Ti2MgCaO6 in R3, Cu substituting for Mg (Cu_Mg), site fraction 1/4; r2SCAN; substitution energy: 5.28 eV
Na2LiBa3SbBi2 in Amm2; BEEF-vdW; energy of formation: -0.81 eV per atom